First-principles data

crystal & space group & case & theory & remark & result \\
\hline
LiO$_8$P$_3$ & C2/m & - & SevenNet-0 (machine-learned potential) & without LO-TO splitting & highest optical phonon frequency at Γ 1255 cm^-1 \\
ordered Sr$_{0.5}$Ca$_{0.5}$S$_2$ & C2/m & - & MACE-MPA-0 (machine-learned potential) & - & isotropic shear modulus μ (Hill approximation) 14.09 GPa; Young's modulus E in the Hill approximation 37.82 GPa; Poisson's ratio ν$_H$ in the Hill approximation 0.343; isotropic aggregate V$_P$ 4.603 km s⁻¹; speed of sound (shear waves, polycrystal) 2.252 km s⁻¹; θ$_D$ from elastic constants 255.8 K \\
CsO$_6$SW & P312 & - & DFT-PBEsol & - & electronic DOS in a window of about ±0.2 eV centered on the Fermi energy 0.217 states/eV per atom \\
C$_9$H$_8$BrNO & P$\bar{1}$ & - & TASK & - & average electron effective mass 3.12 m0 \\
Co$_3$Ga$_2$Mn & P$\bar{3}$m1 & 6 GPa & DFT (LDA) & - & calculated energy band gap 0.00 eV \\
CsI$_4$MgRb & Cmmm & - & vdW-DF2 & - & volume 47.0 A^3/atom \\
Mo$_3$S$_2$Te$_4$ & P3m1 & 4.5 GPa & HSE06+D3(BJ) & - & calculated energy band gap 0.00 eV \\
CuInPdTi & F$\bar{4}$3m & - & PET-OMat-S (machine-learned potential) & - & volume 16.1 A^3/atom \\